Computed values

formula & case & method & remark & result \\
\hline
(001)-oriented anatase TiO₂ after surface hydroxylation (4.7 × 10¹⁴ terminal OH groups/cm²) & Ti atom (in C4H12N2Ti; bonded to 2 N, and to 3 O of the surface) of the adsorbed product of the step O-H* + O-Ti(NMe2)3* → (O)2Ti(NMe2)2* + HNMe2 (earlier: Ti(NMe2)4 binds at O-H and loses NMe2 as HNMe2), areal coverage of 0.78 per square nanometer & r2SCAN on r2SCAN+rVV10 geometries & the real surface's full reconstruction is left out; the product may have lower forms & initial-state Bader charge of Ti (no core hole) 2.16 e; final-state partial charge on Ti from Bader analysis, including the charge of the core hole 1.91 e; extra electrons in the adsorbate's Bader volumes with the core hole relative to the ground state (overestimate of charge transfer) 0.61 \\
bare TiN(100) & surface Ti atom (bonded to 5 N, and to C of the adsorbate; level with the adsorbate-free surface's top heavy atom) beside intact adsorbed 1,3-dimethylimidazol-2-ylidene, coverage 0.86 per nm² & r2SCAN on r2SCAN+rVV10 geometries & the hole is probably overscreened in this small cell & final-state partial charge on Ti from Bader analysis, including the charge of the core hole 1.48 e \\
bare C54-TiSi2(001) & surface Ti atom (bonded to H and 8 Si, and to C and Pt of the adsorbate; level with the adsorbate-free surface's top heavy atom) beside reacted Pt(MeCp)Me3 (split into C3H9Pt (on Si and Ti) and C6H7 (on Ti)), coverage 0.64 per nm² & r2SCAN on r2SCAN+rVV10 geometries & the thin slab distorts; the surface is metastable, as it has a lower form; other products may be lower & initial-state Bader charge of Ti (no core hole) 1.32 e; final-state partial charge on Ti from Bader analysis, including the charge of the core hole 0.91 e \\
monoclinic HfO₂(010) sandwiched between TiN(001) electrodes & Ti atom (bonded to 1 H at 1.92 Å and 5 N at 2.01 to 2.14 Å; bonded to the added H; in the electrode's outer plane) at H on O's site (1.8 Å into the monoclinic HfO2(010) from the electrode's outer plane) in a stack & r²SCAN & one small model of the interface; the stack has a lower, rebuilt form & ground-state atoms-in-molecules (AIM) charge on Ti 1.77 e \\